monoclinic Mn2Sn3O8 in C2/m by r²SCAN+U -> bulk modulus 131 GPa
TlAgS in Pnma by DFT (r2SCAN) -> net spin moment 0.00 μB/atom
Ca2Bi2Se5 in P-3m1 by strained cells' levels (r²SCAN, without spin-orbit coupling) -> deformation potential Ξ of the conduction band 3.3 eV
Li3Mg2Sn3 in C2/m by r²SCAN+rVV10 -> net spin moment 0.00 μB/atom
Ba2HgO2I2 in C2/m by HSEsol (remark: without LO-TO splitting) -> highest-frequency Γ mode without LO–TO splitting 582 cm-1
chalcopyrite AgGaS2 in I-42d by PBEsol, with the gap widened to HSE06's -> ε∞ (scissor-corrected to the HSE06 gap) 6.0, static permittivity εs (HSE06-corrected band gap) 9.2
α-quartz-type FePO4 in P3121 by r²SCAN+U -> shear modulus μ 18 GPa, Young's modulus of elasticity 44 GPa
Ga8BiAs7 in F-43m by r²SCAN+rVV10 -> net spin moment 0.00 μB/atom
cubic ordered Mg0.25Hg0.75Te in P-43m by strained cells' stresses (r²SCAN+rVV10) -> longitudinal elastic stiffness given to AMSET 59 GPa
Hf2ZrN in Cmmm by DFT (r2SCAN) -> shear modulus μ 81 GPa, Young's modulus of elasticity 205 GPa
tau-MnAl in P4/mmm by r²SCAN+DMFT at 600 K with a fixed double counting, paramagnetic, with an assumed rate for phonons -> dc resistivity ρ at T = 600 K (DMFT) 145 μΩ·cm, DMFT thermopower in the paramagnetic state at 600 K 0.0 μV/K
orthorhombic CaIn2O4 in Pnma by r²SCANh -> calculated electronic band gap 3.50 eV; vs measured: band gap 3.2 eV (powder, approximate, RuO2-loaded photocatalyst)